Calculated properties

[DFT-PBEsol] Hf1 Sc1 Zr3 [Cm]: formation energy per atom = 0.03 eV atom⁻¹
[MACE-MPA-0 (machine-learned potential)] W2TaVC4 [R-3m] (remark: without LO-TO splitting): top zone-centre optical mode = 584 1/cm
[hybrid DFT (HSE06)] TaCr2 [Fd-3m], +0.75% biaxial strain in the (111) plane: calculated Eg = 0.00 eV
[hybrid DFT (HSE06)] magnesium nitride [P6₃/mmc], -0.75% biaxial strain in the (0001) plane: unit cell dimension a = 3.428 Å, c = 12.11 Å, mass per unit volume = 2.721 g/cm^3, mean nearest-neighbour (NN) spacing = 2.058 Å, shortest N–X distance (X in the first shell) = 1.979 Å, maximum distance from N to its first-shell neighbors = 2.201 Å [experiment: unstrained Mg3N2 (Mn2O3 type, Ia-3): density 2.712 g/cm³]
[DFT-PBEsol] scheelite-type zirconium germanate, at 10 GPa: C33 = 397.6 GPa, C44 = 85.31 GPa, polycrystalline Poisson's ratio ν (Hill average) = 0.335, isotropic aggregate VP = 7.955 km s⁻¹, vt (polycrystal) = 3.964 km s⁻¹, ΘD (elastic) = 615.0 K
[MS2] NaCaBN2 [I-4m2] (remark: doubtful: it includes the strain energy of another functional's geometry): formation energy per atom = -0.87 eV atom⁻¹
[DFT (r2SCAN)] Sc5AlN6 [Pmmm]: volume per atom = 10.9 A^3/atom
[hybrid DFT (HSE06)] Br1 Cs1 Li2 Te1 [I4mm]: calculated minimum direct band gap = 3.587 eV
[Stillinger-Weber (force field)] Cd4 S1 Se2 Te1 [P4̄m2]: volume per atom = 28.4 A^3/atom
[r²SCAN+D3(BJ)-ATM] CsAcS2 [R-3m]: volume per atom = 34.6 A^3/atom
[MEAM (force field)] B2 NiMn [Pm-3m], +4.5% uniaxial strain along [001], other dimensions held (remark: without LO-TO splitting): top zone-centre optical mode = 301 1/cm
[hybrid DFT (HSE06)] Li1 Na2 Nb1 S4 [P4̄2m] (remark: doubtful): mh* (harmonic average over directions) = 3.434 m0
[SCAN] S7 Se1 Sn3 Zr1 [P3m1], +2.25% shear strain between [11-20] and [1-100]: calculated Eg = 0.86 eV
[PBEsol+SOC] PtNi2Co3 [P4/mmm]: D(E) averaged from about 0.2 eV below to about 0.2 eV above EF = 1.291 states/eV per atom, highest spin magnetic moment among all atomic sites = 1.708 μB, maximum absolute site-resolved orbital moment m_orb = 0.096 μB
[PET-OMat-S (machine-learned potential)] Co2 Ir3 Ti3 [P6̄2m]: lowest q = 0 optical phonon frequency ν_opt (minus sign if imaginary) = 47.19 1/cm
[DFT-PBEsol] As1 Ca4 P11 [P1], -2% biaxial strain in the (100) plane (remark: without LO-TO splitting): top zone-centre optical mode = 459 1/cm
[BEEF-vdW] Ba4Zr3PbO12 [Im-3m]: formation energy per atom = -3.00 eV atom⁻¹
[DFT-PBEsol] Ge1 Mg4 O8 Zn2 [I4/mmm]: me* = 0.28 m0
[DFT (r2SCAN)] TiNiZnIn [F-43m]: D(E) averaged from about 0.2 eV below to about 0.2 eV above EF = 0.496 states/eV per atom, Fermi velocity averaged over the Fermi surface = 4.106 10⁵ m/s, polarization-averaged intraband plasma energy = 4.252 eV, product of resistivity and electron mean free path, averaged over directions = 12.87 10⁻¹⁶ Ω m²
[r²SCAN+D3(BJ)] Ga4 Se1 Te3 [Pm], +1.5% shear strain between [100] and [010] (remark: without LO-TO splitting): top zone-centre optical mode = 291 1/cm
[WC] Al1 In1 Li2 Se4 [I4̄]: me* = 0.26 m0
[DFT-PBEsol] Al1 Sn1 Sr1 [P6̄m2]: C13 = 16.16 GPa, C33 = 56.28 GPa, C44 = 29.79 GPa, polycrystalline Poisson's ratio ν (Hill average) = 0.218, isotropic aggregate VP = 4.249 km s⁻¹, vt (polycrystal) = 2.552 km s⁻¹
[r²SCAN+rVV10] Br4 F4 Pb3 Sn1 [Cm], +1.6% uniaxial strain along [010], other dimensions held (remark: doubtful: the cells may differ in a second way, such as a distortion that only some of them made, so their differences needn't come from the stated change): strain energy = 3.810 meV per atom
[r²SCAN+D3(BJ)] Br6 F3 La1 Lu1 Y1 [Cm]: highest Γ-point phonon frequency of the simulation cell = 499.9 1/cm, mixing enthalpy with respect to C2/m YLu₂F₃Br₆ and C2/m La₂YF₃Br₆ = 1.429 meV per atom